Formula & System & Method & Remark & Result \\
\hline
t-ZrO₂ (P42/nmc) with 3.12% N on the anion sites and 1.56% compensating O vacancies (per O site) & unstrained Zr₃₂O₆₁N₂ supercell & HSE06 hybrid DFT & not checked against measurements & calculated VBM–CBM gap (counting any defect levels) 5.0 eV \\
AbC BcA stacking configuration of parallel bilayer HfSe₂ & site letters run upward through the stack, cations lowercase and anions uppercase & r2SCAN+rVV10 & not checked against measurements & calculated VBM–CBM gap 0.8 eV \\
AlN in the flat-layer P6_3/mmc-type hexagonal structure (planarity imposed), 16.7% of cation sites occupied by Sc & epitaxially strained to the (0001) plane of the wurtzite phase at -1% biaxial strain, single Al₄₀Sc₈N₄₈ SQS & DFT (PBEsol) & the same calculation in HSE06 missed its lab check & calculated VBM–CBM gap (counting any defect levels) 1.9 eV \\
(Mg, Zr)-codoped w-AlN with Mg on 16.7% and Zr on 16.7% of cation sites & (0001) film, in-plane biaxial strain -2%, a single quasi-random Al₃₂Mg₈Zr₈N₄₈ configuration & DFT-LDA & the same calculation in HSE06 missed its lab check & calculated VBM–CBM gap (counting any defect levels) 2.0 eV \\
180° domain wall parallel to (101̄0) in BeO (wurtzite, P6_3mc) & IDB* (zigzag) inversion domain wall, biaxial strain +2% normal to the polar axis & r2SCAN+rVV10 & not checked against measurements; small changes of the gap are unreliable & calculated VBM–CBM gap (of a single domain, on the supercell's k-mesh) 8.1 eV; calculated VBM–CBM gap (with the walls, on the supercell's k-mesh) 8.0 eV; upward shift of the valence band top from its single-domain position 0.06 eV; CBO relative to a single domain -0.04 eV \\
polar orthorhombic (Pca21) ZrO2 with Ba on 3.12% of the cation sites and compensating vacancies on 1.56% of the O sites & (111) film at -1% biaxial strain, one quasi-random Zr31BaO63 cell & DFT-LDA & not checked against measurements & calculated VBM–CBM gap (counting any defect levels) 3.7 eV \\
Ruddlesden-Popper Sr₂TiO₄ with 1 Sr replaced by La and 1 Ti replaced by Al per 4 formula units & minimum-energy arrangement among those tried, cell and ions relaxed to zero stress, Pmm2 & r2SCAN+rVV10 & not checked against measurements & calculated VBM–CBM gap 2.3 eV \\
monoclinic P21/c Hf₀.₅Zr₀.₅O₂ doped with 12.5% Ti on the cation sites & coherent with the (111) plane of the polar phase at 0% biaxial strain, in its own most stable orientation, one SQS supercell (Hf₁₄Zr₁₄Ti₄O₆₄) & HSE06 on r2SCAN+rVV10 geometries & not checked against measurements; the monoclinic phase is strongly distorted & calculated VBM–CBM gap (counting any defect levels) 4.8 eV \\
polar Pca2₁ phase of HfO₂ with 6.25 cat.% Sn & mechanically free, single SQS configuration Hf₃₀Sn₂O₆₄, uniform polarization flip, spacer layers turn polar and polar layers turn into spacers & HSE06 on r2SCAN+rVV10 geometries & - & calculated VBM–CBM gap (at the transition state) 6.1 eV \\
parallel-stacked CdBr₂ (top)/InSe (bottom) bilayer in the AbbA BcA configuration & stacking order: bottom → top, anions: uppercase, in-plane lattices: strained to match & HSE06 on r2SCAN+rVV10 geometries & not checked against measurements & calculated VBM–CBM gap 2.4 eV \\
polar orthorhombic ZrO₂ (space group Pca2_1) with 12.5% of the cations replaced by Sc and 6.25% of the anions replaced by F & zero external stress, random alloy modelled by one Zr₂₈Sc₄O₆₀F₄ SQS & r2SCAN meta-GGA & not checked against measurements & calculated VBM–CBM gap (counting any defect levels) 4.4 eV \\
ML MoS₂ atop polar ML α-In₂Se₃ & √7×√7 on 2×2 cells, rotated by 19°, the polar layer strained to fit, the polar layer's dipole away from MoS2, which lies on its sixfold side & r2SCAN+rVV10 & not checked against measurements & calculated VBM–CBM gap 0.5 eV \\
(Ca, Ti)-codoped w-GaN with Ca on 4.17% and Ti on 4.17% of cation sites & zero external stress, random alloy modelled by one Ga₄₄Ca₂Ti₂N₄₈ SQS & HSE06 hybrid DFT & this method missed its lab check & calculated VBM–CBM gap (counting any defect levels) 3.2 eV \\
monoclinic (P21/c) ZrO₂ with Al on 6.25% and Y on 6.25% of cation sites and compensating vacancies on 3.12% of O sites & zero external stress, random alloy modelled by one Zr₂₈Al₂Y₂O₆₂ SQS & r2SCAN+rVV10 & not checked against measurements & calculated VBM–CBM gap (counting any defect levels) 4.0 eV \\
(100) 180° DW in polar Pca21-phase ZrO₂ & at -2% equibiaxial strain across the polar axis, tetragonal pattern retained and polar layers in register & HSE06 on r2SCAN+rVV10 geometries & not checked against measurements & calculated VBM–CBM gap (of a single domain, on the supercell's k-mesh) 5.5 eV; calculated VBM–CBM gap (with the walls, on the supercell's k-mesh) 5.5 eV; upward shift of the valence band top from its single-domain position 0.05 eV; CBO relative to a single domain 0.01 eV \\
Sr-site-substituted SrTiO₃ in the perovskite structure (3 Ba per 4 f.u.) & lowest arrangement found, (001) film at -3% biaxial strain, space group P4mm & DD-PBE0 on r2SCAN+rVV10 geometries & not checked against measurements; for one orientation of the dopants & calculated VBM–CBM gap 3.4 eV \\
Hf₀.₅Zr₀.₅O₂, tetragonal, S.G. P42/nmc & coherent with the (001) plane of the polar phase at -1% biaxial strain, in its own most stable orientation, one SQS supercell (Hf₁₆Zr₁₆O₆₄) & DFT-LDA & not checked against measurements & calculated VBM–CBM gap 4.2 eV \\
Ruddlesden-Popper-type Sr₅Ti₄O₁₃ & (001) film at +0.5% biaxial strain, space group Ccc2 & HSE06 on r2SCAN+rVV10 geometries & not checked against measurements; its symmetry isn't settled & calculated VBM–CBM gap 3.4 eV \\
wurtzite AlN with Mg on 25% of the cation sites and Mo on 8.33% of the cation sites & stress-free, one quasi-random Al32Mg12Mo4N48 cell, uniform polarization reversal through the layered hexagonal structure & HSE06 on r2SCAN+rVV10 geometries & an electronic state is unsure; a structure wasn't relaxed in its final electronic state & calculated VBM–CBM gap (at the transition state) 0.9 eV \\
(Mg, Ti)-codoped w-GaN with Mg on 8.33% and Ti on 8.33% of cation sites & (0001) film, in-plane biaxial strain +2%, a single quasi-random Ga₄₀Mg₄Ti₄N₄₈ configuration & r2SCAN+rVV10 & the same calculation in HSE06 missed its lab check & calculated VBM–CBM gap (counting any defect levels) 2.1 eV \\
4 ML MoS₂ with layer sequence (AbA)(BcB)(AbA)(BaB) & site letters run upward through the stack, cations lowercase and anions uppercase & HSE06 on r2SCAN+rVV10 geometries & not checked against measurements & calculated VBM–CBM gap 1.5 eV \\
polar orthorhombic (Pca21) ZrO2 with Gd on 12.5% of the cation sites and Nb on 12.5% of the cation sites & stress-free, one quasi-random Zr24Gd4Nb4O64 cell & HSE06 hybrid DFT & not checked against measurements; the polar phase is strongly distorted; 4f levels left out & calculated VBM–CBM gap (counting any defect levels) 5.0 eV \\
Ca-doped polar orthorhombic HfO₂ (Pca2₁) with Ca on 3.12% of cation sites and charge-compensating vacancies on 1.56% of O sites & (111) film, in-plane biaxial strain -2%, a single quasi-random Hf₃₁CaO₆₃ configuration & HSE06 on r2SCAN+rVV10 geometries & not checked against measurements & calculated VBM–CBM gap (counting any defect levels) 5.3 eV \\
wurtzite GaN containing 12.5 at.% boron relative to total cations & zero external stress, random alloy modelled by one Ga₄₂B₆N₄₈ SQS & HSE06 hybrid DFT & this method missed its lab check & calculated VBM–CBM gap (counting any defect levels) 3.6 eV \\